Calculated properties

Crystal & Space group & Method & Remark & Energy of formation [eV per atom] \\
\hline
Mo$_{2}$CoNi$_{3}$Si$_{6}$ & Pm & SCAN+rVV10 & doubtful: it includes the strain energy of another functional's geometry & -0.3 \\
Ta2NbW2Mo4 & C2/m & PBEsol & - & -0.1 \\
ZrTa3Si4C8 & P1 & r2SCAN & - & -0.1 \\
tetragonal ErIr₂Si₂ & I4/mmm, #139 & MACE-MPA-0 (machine-learned potential) & - & -1.1 \\
EuZn$_{2}$SiGe & Cmcm & r2SCAN & doubtful: it includes the strain energy of another functional's geometry & -0.4 \\
Y$_{4}$HfC$_{3}$N$_{2}$ & Cm & GAM & - & -0.2 \\
Pd2AgCu3 & P4/mmm & PBEsol & - & -0.1 \\
Rb$_{2}$In$_{3}$ & I4/mmm & r2SCAN & - & -0.3 \\